a-InGaZnO<sub>4</sub> (cooling rate 270 K/ps), O atom (bonded to 1 In and 2 Ga; 3.46 Å from the defect) at interstitial H (charge +1; as a hydroxyl; nearest metals Ga at 2.3 Å, Ga at 2.5 Å, In at 3.2 Å, Ga at 3.4 Å and In at 3.5 Å) | LAK on r²SCAN geometries (remark: such values missed their lab check; a learned potential made the glass; includes a lasting rearrangement of the glass) | nuclear quadrupole coupling constant C_Q of ¹⁷O: 5.08 MHz